With rev-vdW-DF2, we obtain for Hf(cyclo[CCHCHCHCH])Cl3 adsorbed on Si-terminated HfSi(210) (axes b < c < a) a Hf–C bond length in the adsorbate of 2.62 Å, a r$_{max}$(C–C), adsorbate-internal bonds of 1.46 Å and a maximum Hf-Cl bond length within the adsorbate of 2.49 Å.